Simulation summary

Calculations on a Zn atom (with a share of the trapped electrons; neighbours O at 1.98, 1.99 and 2.17 Å; nearest metal In at 2.57 Å; 1.68 Å from the defect) at an O vacancy (charge 0; the missing O was bonded to 3 In and 1 Zn; nearest metals In at 1.7 Å, Zn at 1.7 Å, In at 2.3 Å, In at 2.6 Å and Ga at 3.6 Å) in amorphous form of InGaZnO4 with LAK ΔSCF on r2SCAN geometries (remark: not checked against measurements; a learned potential made the glass) yield a core-level Zn 2p binding-energy shift (relative to its element's mean in the defect-free film) of 0.50 eV.
With HSE06 ΔSCF on r2SCAN geometries, we obtain for a Zn atom (neighbours O at 1.93, 2.00 and 2.02 Å; H at 1.70 Å; nearest metal Zn at 2.72 Å; 1.7 Å from the defect) at an O vacancy holding one H (charge -1; as H on metal; the missing O was bonded to 1 In, 1 Ga and 1 Zn; nearest metals Zn at 1.9 Å, In at 2.2 Å, Ga at 2.4 Å, Ga at 3.0 Å and Ga at 3.4 Å) in amorphous In-Ga-Zn oxide (In:Ga:Zn = 2:1:1) (remark: not checked against measurements; a learned potential made the glass; metals trap two of the electrons, and in HSE06 such forms are almost never as stable as charge +1; includes a lasting rearrangement of the glass; without the cell's charged background, about 0.2 eV higher per unit of positive charge) a core-level Zn 2p binding-energy shift (relative to its element's mean in the defect-free film) of 0.22 eV.
Calculations on a Zn atom (neighbours O at 1.87, 1.97, 2.07 and 2.20 Å; nearest metal Zn at 2.70 Å; 2.6 Å from the defect) at an O vacancy (charge +2; the missing O was bonded to 1 In and 3 Zn; nearest metals Zn at 1.7 Å, In at 2.0 Å, Zn at 2.6 Å, Zn at 3.1 Å and Zn at 3.2 Å) in amorphous indium-zinc oxide (1:3 In:Zn) with HSE06 ΔSCF on r2SCAN geometries (remark: not checked against measurements; a learned potential made the glass; without the cell's charged background, about 0.2 eV higher per unit of positive charge) yield a core-level Zn 2p binding-energy shift (relative to its element's mean in the defect-free film) of 0.57 eV.
Calculations on S_O-Zn_i in wurtzite zinc oxide [P6_3mc] (charge +2, atom: Zn with 5 O at 2.01 to 2.51 Å, 1 S at 2.40 Å and 6 Zn at 2.46 to 2.69 Å, part of the defect) with r2SCAN ΔSCF (remark: such values missed their lab check, which had only other elements) yield a core-level Zn 2p binding-energy shift (relative to the perfect crystal) of 2.22 eV, an initial-state part of the Zn 2p shift (relative to the perfect crystal) of 2.62 eV and a final-state (screening) part of the Zn 2p shift (relative to the perfect crystal) of -0.40 eV.